First-principles data

Formula, Space group, Functional, Volume [Å^3/atom]
cubic perovskite BaMoO3, Pm-3m, r2SCAN+rVV10, 13.2
LaNd₆₃, "Fm3̄m, cubic", r2SCAN, 35.5
Ho₅BiTe₅, "C2/m, monoclinic", r2SCAN+rVV10, 30.8
LuNi, Pnma, r2SCAN, 18.4
Ti₅RuNb₁₈O₃₆, "P1, triclinic", r2SCAN+U, 13.1
Ti₃PdAl₄, "P4/mmm, tetragonal", r2SCAN, 15.6
Bi₁₆ZrO₁₉(SO₃)₇, "P1, triclinic", HSE06, 15.8
MnP₂O₇, "P6₃/m, hexagonal", r2SCAN+U, 12.2
Rb2TeCl4, I4/mmm, r2SCAN+rVV10, 32.9
Sm₂PbO, "P4/nmm, tetragonal", r2SCAN, 24.1
NbSe₅, "Cmcm, orthorhombic", optB86b-vdW, 24.8
NiPd₂, "I4/mmm, tetragonal", r2SCAN, 13.6
CaMg₁₂Zn₂₃O₃₆, "Cm, monoclinic", r2SCANh, 11.8
ScZr₃N₄, "Cmmm, orthorhombic", r2SCAN, 11.9
Mg₈Mn₃O₁₁, "R3̄m, rhombohedral", r2SCAN+U+rVV10, 9.7
YNi₂B₂, "C2/c, monoclinic", r2SCAN, 12.0